DFT results

We ran LAK on Bi4Ge3O12 (I-43d) and found that its energy of formation is -1.64 eV per atom.
We ran QSGW on ZrSeS (P3m1) (on the r2SCAN+rVV10 structure) and found that its theoretical least direct gap is 2.46 eV.
We ran BLYP on alpha-cesium chloride and found that its longitudinal speed of sound is 2.35 km/s, its transverse speed of sound is 1.23 km/s and its Debye temperature is 112 K. Experimentally, it has a longitudinal speed of sound of 2.82 km/s (CsCl type, 286 K, Hill average from single-crystal constants, ultrasonic pulse), a transverse speed of sound of 1.585 km/s (CsCl structure, polycrystal, derived from elastic constants and density, VRH average) and a Debye temperature of 166 K.
When xenotime terbium phosphate is calculated with revPBE, under hydrostatic pressure, the bulk modulus is 115 GPa.
We ran DFT (PBEsol) on Yb2Ni12P7 (P-6) and found that its longitudinal speed of sound is 5.81 km/s, its transverse speed of sound is 2.92 km/s and its Debye temperature is 427 K.
We ran revPBE+D3 on Ba3Er2P4S16 (Pbcn) and found that its energy of formation is -1.26 eV per atom.
We ran MS2 on ilmenite sodium bismuthate (R-3) and found that its energy of formation is -1.21 eV per atom.
When KAsSe2 (Cc) (based on the r²SCAN-rVV10 crystal structure) is calculated with r²SCAN+rVV10 with independent particles and HSE06's gap, where absorption reaches 1 per μm (remark: by direct transitions alone, 0.12 eV above the indirect gap), the theoretical optical gap is 2.42 eV.
We ran rev-vdW-DF2 on hcp technetium and found that its lattice constant a is 2.740 Å and its lattice constant c is 4.384 Å. When it is measured, a = 2.735, c = 4.388 Å (hcp, 298 K).
When A15 Nb3Au is calculated with optB88-vdW, the longitudinal speed of sound is 4.87 km/s, the transverse speed of sound is 2.28 km/s and the Debye temperature is 282 K. In experiments on it, the Debye temperature is 280 K (A15, calorimetric).
When lanthanum magnesium titanate (La2MgTiO6) (P21/c) is calculated with rVV10, the theoretical least direct gap is 3.14 eV.
We ran rVV10 on manganese tetraboride (MnB4) (P21/c) and found that its net moment is 0.00 μB per atom.